formula; symmetry; functional; frequency of the lowest Γ-point optical mode (negative values denote imaginary frequencies) [cm-1]
CoNiZrSi2; F222; PET-OMat-S (machine-learned potential); 104.7
PtPdZnGa; P4mm, no. 99; PET-OMAD-S (machine-learned potential); 73.01
CoNiAl2; P4/mmm; PBEsol; 187.3
PtAg15; P-6m2, no. 187; EAM (force field); 43.79
CuNCO; P2_1/m, no. 11; rev-vdW-DF2; 63.63
Sr4Bi2S; I4/mmm, no. 139; PBEsol; 16.56
Ni5Ag3; Pmm2; EAM (force field); 47.58
AuAlS2; I-42d, no. 122; PET-OMAD-S (machine-learned potential); -41.08
Sr3VN3; Cmcm, no. 63; SevenNet-0+D3(BJ) (machine-learned potential); 29.29
Sc2V3Rh; R-3m, no. 166; PBEsol; 103.9
NaAlAsH; P6_3mc, no. 186; MACE-MPA-0 (machine-learned potential); 53.84
Zr3TaSn2; P-3m1, no. 164; PBEsol; 78.29